| Compound | Symmetry | Case | Method | Remark | γ_surf [J/m²] | lab value |
|---|---|---|---|---|---|---|
| ordered Mg0.5Zn0.5O | #8 | (010) facet, 8.2 Å slab | SevenNet-0 (machine-learned potential) | - | 1.13 | - |
| wurtzite AlN | P63mc | (10-10) surface, 8.1 Å film | LDA | doubtful: it includes the strain energy of another functional's geometry | 2.60 | - |
| BaS | P63/mmc | (11-20) surface, 6.6 Å film | PBE | doubtful: it includes the strain energy of another functional's geometry | 0.64 | - |
| PtNiGe2 | #31 | (100) facet, 5.4 Å slab | PBEsol | - | 1.51 | - |
| ordered Hf0.5Ti0.5MoC2 | #12 | (010) facet, 6.2 Å slab | r2SCAN | doubtful: it includes the strain energy of another functional's geometry | 3.10 | - |
| ordered Ta0.5Nb0.5As0.5P0.5 | #44 | (010) facet, 5.1 Å slab | PBEsol | - | 2.83 | - |
| wurtzite ZnSe | P63mc | (10-10) surface, 14.0 Å film | CHGNet 0.3.0 (machine-learned potential) | - | 0.28 | ZnSe (F-43m): surface energy = 0.6 J/m² ((110) face, fracture energy, fracture experiments) |
| rutile-type RuO2 | - | (100) facet, 8.9 Å slab | SevenNet-l3i5 (machine-learned potential) | - | 1.42 | - |